Calculated properties

LaY2ScO in P4/mmm; DFT (r2SCAN); shortest Y–O distance 2.40 Å; shortest La–O distance 2.66 Å; shortest La–Sc distance 3.40 Å
BaNi(PO4)2 in P-3; r2SCAN+U; shortest P–O distance 1.52 Å; shortest Ni–O distance 1.86 Å; shortest Ba–O distance 2.83 Å
MgRhGe in Pnma; DFT (r2SCAN); shortest Rh–Ge distance 2.44 Å; shortest Mg–Ge distance 2.81 Å
CaPdO3 in Pnma; DFT (r2SCAN); shortest Pd–O distance 2.01 Å; shortest Ca–O distance 2.27 Å
C13H12N2O4S2 in P-1; r2SCAN+rVV10; shortest C–H distance 1.08 Å; shortest C–O distance 1.21 Å; shortest C–N distance 1.28 Å; shortest O–N distance 1.36 Å; d_NN(C–C) 1.39 Å; shortest C–S distance 1.73 Å
YCuAl3 in Pnma; DFT (r2SCAN); shortest Cu–Al distance 2.40 Å; shortest Y–Cu distance 3.06 Å
rock salt erbium bismuthide; r2SCAN+rVV10; shortest Er–Bi distance 3.11 Å
Na3B6O10Br in Pnma; DFT (r2SCAN); shortest B–O distance 1.36 Å; shortest Na–O distance 2.33 Å; shortest Na–Br distance 2.97 Å
Ba8CaB6N12 in Pm-3m; DFT (r2SCAN); shortest B–N distance 1.34 Å; shortest Ca–N distance 2.60 Å; shortest Ba–N distance 2.77 Å
V2RhPtH in P4/mmm; DFT (r2SCAN); shortest Rh–H distance 1.91 Å; shortest V–H distance 1.93 Å; shortest V–Pt distance 2.72 Å
Mg2AlGe in P21/m; DFT (r2SCAN); shortest Al–Ge distance 2.67 Å; shortest Mg–Ge distance 2.76 Å
CsMnO2 in C2/c; r2SCAN+U; shortest Mn–O distance 1.88 Å; shortest Cs–O distance 2.97 Å
CoAs2Te2O10 in P-1; r2SCAN+U; shortest As–O distance 1.75 Å; shortest Te–O distance 1.93 Å; shortest Co–O distance 2.00 Å
AgGa3Al in Pmma; DFT (r2SCAN); shortest Ga–Al distance 2.65 Å; shortest Ag–Ga distance 2.74 Å
K2Li14Pb3O14 in Immm; DFT (r2SCAN); shortest Li–O distance 1.87 Å; shortest Pb–O distance 2.13 Å; shortest K–O distance 3.00 Å
Y4RhTe2S in P2/m; r2SCAN+rVV10; shortest Y–Rh distance 2.74 Å; shortest Y–S distance 2.81 Å; shortest Y–Te distance 3.09 Å
HfMo7 in Im-3m; DFT (r2SCAN); shortest Hf–Mo distance 2.76 Å; d_NN(Mo–Mo) 2.76 Å
Sc2HfNi3 in Cmmm; DFT (r2SCAN); shortest Hf–Ni distance 2.62 Å; shortest Sc–Ni distance 2.73 Å
C10H12BrNO3 in P21; r2SCAN+rVV10; shortest H–O distance 0.98 Å; shortest C–H distance 1.08 Å; shortest C–N distance 1.32 Å; d_NN(C–C) 1.38 Å; shortest C–O distance 1.41 Å; shortest C–Br distance 1.91 Å
RbZn3(CO3)4 in R32; DFT (r2SCAN); shortest C–O distance 1.27 Å; shortest Zn–O distance 2.01 Å; shortest Rb–O distance 2.68 Å
Ni4Rh3Ir in C2/m; DFT (r2SCAN); shortest Ni–Ir distance 2.59 Å; shortest Ni–Rh distance 2.59 Å
C14H6S4 in C2/c; r2SCAN+rVV10; shortest C–H distance 1.08 Å; d_NN(C–C) 1.37 Å; shortest C–S distance 1.72 Å
LaF3 (lanthanum fluoride) in Pmmn; DFT (r2SCAN); shortest La–F distance 2.45 Å; d_NN(F–F) 2.46 Å
Nd2ZrSe5 in Pnma; DFT (r2SCAN); shortest Zr–Se distance 2.67 Å; shortest Nd–Se distance 3.02 Å